Computed values

An O atom (bonded to 3 In; 3.45 Å from the defect) at an O vacancy holding one H (charge -1; as H on metal; the missing O was bonded to 1 In and 2 Zn; nearest metals Zn at 1.9 Å, In at 2.4 Å, Zn at 2.8 Å, Ga at 3.2 Å and Ga at 3.4 Å) in low-density amorphous InGaZnO4 (5.24 g/cm³) was studied in r2SCAN meta-GGA (remark: such values missed their lab check; a learned potential made the glass; metals trap two of the electrons, and in HSE06 such forms are almost never as stable as charge +1), where its ¹⁷O NMR quadrupolar coupling parameter C_Q equals 4.86 MHz and its EFG tensor asymmetry equals 0.41.